An F atom (in F5W; bonded to W; F-W 1.88 Å) of reacted WF6 (split into F5W (on In and O) and F (on In)) on clean In2O3(111) (bixbyite, space group Ia-3) (coverage 0.56 per nm²) was studied in r2SCAN ΔSCF on r2SCAN+rVV10 geometries (remark: its lab check passed, but had no case like this; other products may be lower; less sure, as electrons probably drifted into a level that the hole pulls down), where its core-level F 1s binding energy (from the vacuum level of the adsorbate-free surface, calibrated to one measured line) equals 690.32 eV.